crystal & system & functional & remark & average bond length for the stretching mode [angstrom] \\
\hline
α-cristobalite SiO$_2$(101) at a coverage of 4.9 NH$_2$ nm⁻² & band of the symmetric N-H stretch of NH2 bonded to Si (4 modes per cell) at the reacting site after the step N-H* + HfCl4 → N-HfCl3* + HCl, 1.6 nm² cell & rev-vdW-DF2 & one of several forms of this termination; the product may have lower forms & 1.025 \\